Compound  Symmetry  System  Method  Result
SnSi3  Cm  +3% biaxial strain in the (001) plane, other dimensions held  SevenNet-0 (machine-learned potential)  softest optical mode frequency at q = 0 (negative if unstable) 65.58 cm-1
ZrSi4C5  I-4  -  GFN1-xTB (tight binding)  softest optical mode frequency at q = 0 (negative if unstable) 162.4 cm-1
CdLa$_3$O  Pm$\bar{3}$m  +2% axial strain along [110] at fixed cross-section  r2SCAN  softest optical mode frequency at q = 0 (negative if unstable) 63.13 cm-1
SiSe$_2$  I$\bar{4}$2d  external pressure of 1.5 GPa  r2SCAN  softest optical mode frequency at q = 0 (negative if unstable) 77.47 cm-1; mean κ$_{lat}$ (T = 300 K) 6.907 W/mK; lattice thermal conductivity κ$_⊥$ (normal to c) at 300 K 6.186 W/mK; lattice thermal conductivity κ$_L$ along c at 300 K 8.348 W/mK; direction-averaged lattice contribution to the thermal conductivity at 300 K with every element isotopically pure 7.251 W/mK